Within r2SCAN, KZrF5 (P-1) is found to have an average Bader volume of K of 19.0 Å³, an average Bader volume of Zr of 9.3 Å³ and an average Bader volume of F of 13.4 Å³. Within r2SCAN, tetragonal Ta4Zr3 (I4/mmm) is found to have an average Bader volume of Zr of 18.6 Å³ and an average Bader volume of Ta of 21.4 Å³. tetragonal Si3SrZn4 (P4/mmm) was studied in r2SCAN, where its average Bader volume of Sr equals 17.9 Å³, its average Bader volume of Zn equals 15.7 Å³ and its average Bader volume of Si equals 21.3 Å³. Within r2SCAN, tetragonal AgCa2Ge4Pt3 (P-4m2) is found to have an average Bader volume of Ca of 13.9 Å³, an average Bader volume of Pt of 25.1 Å³, an average Bader volume of Ag of 19.5 Å³ and an average Bader volume of Ge of 17.2 Å³.